Calculated properties

Calculations on ScCsO<sub>2</sub> (P6<sub>3</sub>/mmc) with the study of doping limits (r2SCAN, against HSE06's band edges) yield a VBM-referenced Fermi energy at the hole-doping limit of 0.58 eV and an n-type Fermi-level limit below E<sub>C</sub> of 1.85 eV.
Calculations on Nb<sub>21</sub>Mg<sub>6</sub>C<sub>26</sub> (Fm-3m) with DFT (LDA) yield a calculated E<sub>gap</sub> of 0.00 eV.